First-principles data

With MACE-MPA-0+D3(BJ) (machine-learned potential), we obtain for orthorhombic ordered RbTa0.5Nb0.5O3 (space group Amm2) a cell volume per atom of 14 Å^3/atom.